According to GGA-PBEsol, body-centered cubic potassium ((001) plane strained biaxially by +2%) has a ρλ perpendicular to the c-axis of 21.89 10⁻¹⁶ Ω m², a ρλ along the c-axis of 21.93 10⁻¹⁶ Ω m², an energy difference ΔE with respect to the unstrained lattice of 0.639 meV/atom and a mean in-plane stress σ_∥ (positive = tensile) of 0.065 GPa.
According to EAM (force field), Co2PdPt5 (I4/mmm) (-1.2% uniaxial strain along [001]) has a volume per atom of 13.9 Å³/atom.
At the GGA-PBEsol level, Rb2Na2ZrS3Se (P1) shows an electron effective mass m* of 0.57 m_e.
According to r2SCAN+rVV10, In₃GaTe₂Se₂ (Cm) (remark: doubtful: it includes the strain energy of another functional's geometry) has a heat of formation of -0.51 eV atom⁻¹.
At the revTPSS level, TiV₃Mo₂C₃ (P3m1) shows a density of states N(E) averaged over approximately E_F ± 0.2 eV of 0.600 states/eV per atom.
At the r2SCAN meta-GGA level, B2NP (Pmc21) (+1.2% biaxial strain in the (001) plane) shows an energy difference ΔE with respect to the unstrained lattice of 4.602 meV/atom and a mean in-plane stress σ_∥ (positive = tensile) of 7.279 GPa.
According to HSEsol, SrMgAu₂Si₂ (P3̄m1) has a density of states N(E) averaged over approximately E_F ± 0.2 eV of 0.293 states/eV per atom, a G_H of 44.72 GPa, an E_VRH of 113.8 GPa, a c11 of 192.6 GPa, a c12 of 69.03 GPa and a c13 of 48.20 GPa.
At the r2SCAN0 level, CsRb₃Sr₂Ca₂As₄ (Fmm2) (under 0.5 GPa pressure) shows a computed band gap of 2.67 eV.
According to GGA-PBEsol, MgZr₃ (I4/mmm) ((001) plane strained biaxially by -0.75%) (remark: doubtful: the average over energy may be far from the value at the Fermi level itself, and can even change the other way) has a density of states N(E) averaged over approximately E_F ± 0.2 eV of 0.764 states/eV per atom.
According to r2SCAN meta-GGA, Ag4Sn2S2TeSe3 (P1) has a highest zone-center phonon frequency of the computed cell of 291.3 cm^-1 and an alloy formation enthalpy from the Cmc21 parent compounds Ag₂SnSSe₂ and Ag₂SnSTe₂ of 2.238 meV/atom.
At the HSE06 hybrid DFT level, ErFe₂Si₂ (I4/mmm) ((001) plane strained biaxially by +2%) shows a magnetic moment of 0.98 Bohr magnetons per atom.
At the DFT-LDA level, Zn₂Ga₃InO₈ (R3̄m) shows a computed band gap of 1.99 eV.